{"formula": "ScAg2Al", "sg": "Fm-3m", "xc": "r2SCAN", "formation energy from the elements [eV atom⁻¹]": -0.33}
{"formula": "ordered Hf0.5Zr0.5I2", "sg": "P2/m", "xc": "r2SCAN+rVV10", "formation energy from the elements [eV atom⁻¹]": -0.76}
{"formula": "Rb2LiIrF6", "sg": "Fm-3m", "xc": "r2SCAN", "formation energy from the elements [eV atom⁻¹]": -2.56}
{"formula": "KFeI4", "sg": "P4/nbm", "xc": "r2SCAN+rVV10", "formation energy from the elements [eV atom⁻¹]": -0.77}
{"formula": "NiPdAl3", "sg": "P3m1", "xc": "r2SCAN", "formation energy from the elements [eV atom⁻¹]": -0.70}
{"formula": "CoReF6", "sg": "R-3", "xc": "r2SCAN+U", "formation energy from the elements [eV atom⁻¹]": -2.35}
{"formula": "RbLi2SrH5", "sg": "P4/mmm", "xc": "PBE", "formation energy from the elements [eV atom⁻¹]": -0.36}
{"formula": "AgCuCl2", "sg": "R-3m", "xc": "r2SCAN", "formation energy from the elements [eV atom⁻¹]": -0.54}
{"formula": "grattarolaite (Fe3O3(PO4))", "xc": "r2SCAN+U", "formation energy from the elements [eV atom⁻¹]": -1.97}
{"formula": "MnScCl6", "sg": "C2", "xc": "r2SCAN+U", "formation energy from the elements [eV atom⁻¹]": -1.82}
{"formula": "CrThO3", "sg": "Pnma", "xc": "r2SCAN+U", "formation energy from the elements [eV atom⁻¹]": -3.15}
{"formula": "MnPtSi", "sg": "Pnma", "xc": "r2SCAN", "formation energy from the elements [eV atom⁻¹]": -0.67}